First-principles data

We ran DFT (PBEsol) on Mg₂Zr₃O₈ (space group C2/m) and found that its volume is 13 Å³/atom.